[detailed balance with unit sticking on RPBE//rev-vdW-DF2] HN(CH3)2 on the (110) surface of molybdenum (remark: the same calculation in rev-vdW-DF2 missed its lab check on binding energies): lg(k_des/s⁻¹) at T = 200 °C = 12.6, lg(k_des/s⁻¹) at T = 300 °C = 13.3, lg(k_des/s⁻¹) at T = 400 °C = 13.7
[r2SCAN+rVV10] antipolar orthorhombic HfO2 (Pbca) with 6.25% of the cations replaced by V and 3.12% of the anions by N, stress-free, one quasi-random Hf30V2O62N2 cell (remark: not checked against measurements): energy relative to the polar o-phase (Pca2_1) = -12.0 meV per formula unit
[r2SCAN+rVV10] monoclinic (P21/c) Hf0.5Zr0.5O2 with Sc on 6.25% of the cation sites and Ta on 6.25% of the cation sites, stress-free, one quasi-random Hf14Zr14Sc2Ta2O64 cell (remark: not checked against measurements): ⟨ε∞⟩ = 4.78
[PBEsol + Landauer transport] Σ15 (5-12)[11-2] symmetric tilt grain boundary in CsCl-type IrAl (remark: the same calculation in r2SCAN missed its lab check on pure metals' clean boundaries): area-normalized resistance = 5.66 fΩ m², mean electron reflection probability = 65.1 %, specific Landauer conductance (per unit area) = 0.1152 ×10¹⁵ S/m²
[r2SCAN on HSE06 geometries] rutile GeO2 in P4_2/mnm, substitutional N impurity at the O site, charge +2, spin 1/2, about C1 symmetry, nucleus: O with 3 Ge at 1.86 to 1.90 Å, 2.49 Å from the atom with the most spin (remark: this charge is never the stable one): ¹⁷O NQCC = 7.60 MHz, net spin within the atom's Voronoi cell = 0.013 electrons
[GGA-PBEsol] polar orthorhombic (Pca21) Hf0.5Zr0.5O2 with La on 6.25% of the cation sites and compensating vacancies on 1.56% of the O sites, (111) film at -2% biaxial strain, one quasi-random Hf15Zr15La2O63 cell, uniform polarization reversal through the tetragonal structure (remark: not checked against measurements): polarization switching barrier = 55.6 meV per formula unit, energy difference between the reversed and initial states at fixed dopant positions = 47.5 meV per formula unit, switched charge density along c divided by two (Ps) = 48.0 μC/cm2
[r²SCAN] Cu substituting for Si at the Σ5 (310)[001] symmetric tilt grain boundary in fluorite NiSi2, substituting for Si 1.8 Å from the boundary plane, one solute atom per 0.92 nm² (remark: not checked against measurements): segregation energy relative to a substitutional site in bulk NiSi2 (negative = favorable segregation) = 0.40 eV
[rev-vdW-DF2] bond scission of adsorbed CHNC(CH3)NC that gives CNC(CH3)NC* and H* on ruthenium (10-15) (remark: this method missed its lab check): ETS − EIS, with the adsorbed reactant as initial state = 0.51 eV
[RPBE//rev-vdW-DF2] H* + MoO(OH)Br2* → H2O* + MoOBr2* on Si-terminated Mo3Si(110) (remark: this method puts whole depositions too far uphill): ΔEr (each adsorbed species calculated separately) = 0.05 eV
[r2SCAN+rVV10] a free-standing (-111) film of 2 cation layers cut from monoclinic (P21/c) HfO2, with 4 × (O replaced by 2 F) on each face per 44 Å² cell (remark: not checked against measurements; it may have no barrier to the lower form; only metastable): mean Bader charge of the cations in cation layer 1, counted inward from the surface and averaged over the two faces = 2.72 e
[GGA-PBEsol] wurtzite GaN with In on 50% of the cation sites, stress-free, one quasi-random Ga24In24N48 cell, single domain (remark: not checked against measurements; the gap is narrow, which makes responses unsure): elastic stiffness constant C11 = 265 GPa, elastic stiffness constant C12 = 116 GPa, elastic stiffness constant C13 = 93 GPa, elastic stiffness constant C33 = 284 GPa, elastic stiffness constant C44 = 65 GPa
[HSE06 on r2SCAN geometries] amorphous Ga2O3, H atom (of a hydroxyl; nearest O at 0.978 and 1.80 Å; its O has Ga at 1.85 Å (which has 4 O), Ga at 2.10 Å (5 O)) at interstitial H (charge -1; as a hydroxyl; nearest metals Ga at 2.4 Å, Ga at 2.6 Å, Ga at 2.7 Å, Ga at 2.8 Å and Ga at 2.9 Å) (remark: such values missed their lab check, which had only other elements; a learned potential made the glass; metals trap two of the electrons, and in HSE06 such forms are almost never as stable as charge +1; includes a lasting rearrangement of the glass): NQCC C_Q for ²H = 0.247 MHz, EFG asymmetry parameter η = 0.05
[RPBE on r2SCAN geometries] NiSi in Pnma, Fe diffusion by exchange with a vacancy, on Ni's site, paired with a vacancy of Ni, axes b < a < c (remark: not checked against measurements): vacancy–solute binding energy, positive for attraction = 0.04 eV
[r2SCAN on r2SCAN+rVV10 geometries] 2H-MoSe2:Ta (P63/mmc, 12.5% Mo-site substitution, [Ta] = 2.0×10²¹ cm⁻³), bulk layered crystal, periodic array of neutral dopants, at the undoped r2SCAN+rVV10 lattice, no spin-orbit coupling (remark: not checked against measurements): VBM energy of the doped crystal relative to the pristine VBM, after alignment at the host cores = 0.179 eV, Bloch character retained by the valence band edge = 91 %, atom-projected weight of Ta at the valence band edge EV = 8.6 %, shift of the conduction band minimum on doping, referenced to the host atomic cores = 0.098 eV, unfolded spectral weight of the conduction band minimum = 92 %, Ta character of the CBM = 1.7 %
[r2SCAN on HSE06 geometries] ordered Hf0.5Zr0.5O2 in Pc, substitutional La impurity at the Zr site, polar orthorhombic phase, Hf and Zr in alternate (001) planes, charge 0, spin 1/2, about C1 symmetry, nucleus: La with 8 O at 2.30 to 2.94 Å, part of the defect, 2.32 Å from the atom with the most spin (remark: a lower, rearranged state exists; the isotropic part lacks core polarization): ¹³⁹La Fermi contact hyperfine coupling = 130 MHz, axial component T of the ¹³⁹La A-tensor (A∥ = a_iso + 2T) = 51.6 MHz
[rev-vdW-DF2] surface-bound CHCHCHCC on aluminum-terminated Al3Ta(110): net Bader charge of the adsorbate = -3.01 e, adsorption-induced work function change at a coverage of one adsorbate per 1.4 nm² = -0.03 eV, highest harmonic wavenumber of the adsorbate = 3046 1/cm
[ωB97M-V//ωB97X-D3(BJ)] the gas-phase dissociation Co(PF3)2⁻ → Co(PF3) + PF3⁻ (remark: not checked against measurements; the double hybrid and the other functionals disagree; a ground state's spin is unsure; spin-contaminated): energy change on dissociation at 0 K = 2.81 eV
[harmonic transition-state theory on rev-vdW-DF2] reaction Rh(Me-amd)* → Rh* + Me-amd* on Al/Rh-terminated RhAl(110), Me-amd: N,N'-dimethylacetamidinate (remark: this method missed its lab check on barriers): log₁₀ of the forward rate constant kf (s⁻¹) at 200 °C = 12.0, log₁₀ of the forward rate constant kf (s⁻¹) at 300 °C = 12.1, log₁₀ of the forward rate constant kf (s⁻¹) at 400 °C = 12.2, base-10 logarithm of the per-site reverse rate constant in s⁻¹ at 300 °C and unit coverages = 10.9
[optB88-vdW//rev-vdW-DF2] reaction Al(C2H5)3Cl* + TiCpCl2* → Ti(C2H5)CpCl2* + Al(C2H5)2Cl* on Al-terminated γ-TiAl(110) (remark: the same calculation in rev-vdW-DF2 missed its lab check; a lower path, on which other bonds change too, may exist; only an estimate, as no saddle converged; further bonds break past the saddle): E_act vs. separately adsorbed reactants = 1.44 eV
[HSE06-D3(BJ)//r2SCAN+rVV10] hydroxylated ZnO (wurtzite) (0001), 5.6 bridging OH/nm^2, reaction O-H* + Sn(tBu)(NMe2)3 → O-Sn(tBu)(NMe2)2* + HNMe2 (first ligand exchange), 1.08 nm² cell (remark: r2SCAN+rVV10 missed its lab check on barriers; the polar slab has an unscreened field): activation energy from the adsorbed state = 0.17 eV, apparent activation energy (TS relative to the separated reactants) = -1.74 eV, reverse barrier from the adsorbed products = 0.69 eV, effective energy barrier including the desorption step (largest climb from any state to any later state) = 0.44 eV
[ωB97X-D3(BJ)] product complex for the gas-phase ligand-exchange reaction AlF3 + SiH2Cl2 → AlClF2 + SiH2ClF, singlet: scissile Al–F bond distance = 1.92 Å, Mayer bond order (MBO) of the Al–F bond cleaved during the reaction = 0.43, scissile Si–Cl bond distance = 4.39 Å, Mayer bond order (MBO) of the Si–Cl bond cleaved during the reaction = 0.00, distance between the Al and Cl atoms that become bonded in the reaction = 2.08 Å, Mayer bond order (MBO) of the Al–Cl bond created during the reaction = 1.21
[HSE06-D3(BJ) on r2SCAN+rVV10 geometries] bilayer SnSe2 (antiparallel, AbC AcB stacking), at -4% biaxial strain, sites lettered from the bottom, anions in capitals (remark: not checked against measurements): electrostatic potential difference (vacuum above minus vacuum below) = 5.0 mV
[r2SCAN+rVV10] hydroxylated α-cristobalite SiO2(101) (single silanols, 4.9 OH/nm²), band of the O-H stretch of OH bonded to Si (3 modes per cell) at the reacting site after the step Hf-O-H* + ZrCl4 → Hf-O-ZrCl3* + HCl (earlier: HfCl4 binds at O-H and loses Cl as HCl, then H2O replaces the grafted group's Cl with OH, releasing HCl (three times)), 1.6 nm² cell (remark: such values missed their lab check in r2SCAN+rVV10; the product may have lower forms): ω_harm (lowest mode of the band) = 3748 1/cm, ω_harm (highest mode of the band) = 3811 1/cm, vibrational wavenumber (harmonic, probing field normal to the surface) = 3770 1/cm, harmonic wavenumber ν̃ probed by an in-plane electric field = 3779 1/cm
[RPBE + Boltzmann transport with electron-phonon scattering] half-Heusler MgPdSb (remark: the same calculation in r2SCAN missed its lab check): electron-phonon resistivity ρe-ph at T = 295 K = 12.3 uOhm cm, λ_mfp at 295 K, from ρλ/ρe-ph = 9.69 nm